Within r²SCAN, Li2Mg3Pt2Ga (P-4m2) is found to have an abs. cross section per particle volume (small sphere in water, 400–700 nm) of 39 μm²/μm³ and an abs. cross section per particle volume (small sphere in water, 700–1350 nm) of 2.4 μm²/μm³. Rh5PdIn6 (Cmmm) was studied in r²SCAN, where its abs. cross section per particle volume (small sphere in water, 400–700 nm) equals 21 μm²/μm³ and its abs. cross section per particle volume (small sphere in water, 700–1350 nm) equals 8.3 μm²/μm³. Within r²SCAN, Na6Au7Cd16 (Fm-3m) is found to have an abs. cross section per particle volume (small sphere in water, 400–700 nm) of 14 μm²/μm³ and an abs. cross section per particle volume (small sphere in water, 700–1350 nm) of 3.5 μm²/μm³. Within r²SCAN, LaNiCu11 (C2/m) is found to have an abs. cross section per particle volume (small sphere in water, 400–700 nm) of 18 μm²/μm³ and an abs. cross section per particle volume (small sphere in water, 700–1350 nm) of 3.8 μm²/μm³. Within r²SCAN, Ca6Ga5 (Immm) is found to have an abs. cross section per particle volume (small sphere in water, 400–700 nm) of 28 μm²/μm³ and an abs. cross section per particle volume (small sphere in water, 700–1350 nm) of 5.4 μm²/μm³. Within r²SCAN, La2Rh3AuAs4 (P-4m2) is found to have an abs. cross section per particle volume (small sphere in water, 400–700 nm) of 16 μm²/μm³ and an abs. cross section per particle volume (small sphere in water, 700–1350 nm) of 7.5 μm²/μm³. Within r²SCAN, Ca3Ni2Si4 (C2/m) is found to have an abs. cross section per particle volume (small sphere in water, 400–700 nm) of 19 μm²/μm³ and an abs. cross section per particle volume (small sphere in water, 700–1350 nm) of 8.6 μm²/μm³. Within r²SCAN, BaBi2O5 (Cmcm) is found to have an abs. cross section per particle volume (small sphere in water, 400–700 nm) of 15 μm²/μm³ and an abs. cross section per particle volume (small sphere in water, 700–1350 nm) of 6.3 μm²/μm³. Within r²SCAN, Nb3C2 (P-3m1) is found to have an abs. cross section per particle volume (small sphere in water, 400–700 nm) of 13 μm²/μm³ and an abs. cross section per particle volume (small sphere in water, 700–1350 nm) of 3.9 μm²/μm³. Within r²SCAN, Y3RhPd2Sn3 (P-62m) is found to have an abs. cross section per particle volume (small sphere in water, 400–700 nm) of 12 μm²/μm³ and an abs. cross section per particle volume (small sphere in water, 700–1350 nm) of 3.9 μm²/μm³. Within r²SCAN, TaNb2Ir (Ama2) is found to have an abs. cross section per particle volume (small sphere in water, 400–700 nm) of 9.3 μm²/μm³ and an abs. cross section per particle volume (small sphere in water, 700–1350 nm) of 3.0 μm²/μm³. Within r²SCAN, Y2Pt4Ga3Al (P-4m2) is found to have an abs. cross section per particle volume (small sphere in water, 400–700 nm) of 25 μm²/μm³ and an abs. cross section per particle volume (small sphere in water, 700–1350 nm) of 5.1 μm²/μm³.